Simulation summary

amorphous SiO2 of ordinary density, built by bond switching, one triplet O2 molecule, at one cell's bottleneck, in a ring of 7 Si and 7 O atoms, centred 2.46 Å from the nearest atom of the undisturbed glass, closest contact O to O 2.52 Å
functional: transition-state theory on r2SCAN+rVV10
remark: this method missed its lab check on average over such films; the glass is a bond-switching model; the search can miss sites where the gas takes an electron or reacts; uncertain by an order of magnitude or more; this model of silica is too open, and so too permeable
log10 P at 25 °C for that cell (dilute-gas permeability P in mol/(m·s·Pa)): -23.2
log10 P at 200 °C for that cell (dilute-gas permeability P in mol/(m·s·Pa)): -20.3
log10 P at 400 °C for that cell (dilute-gas permeability P in mol/(m·s·Pa)): -18.8
log10 P at 900 °C for that cell (dilute-gas permeability P in mol/(m·s·Pa)): -17.1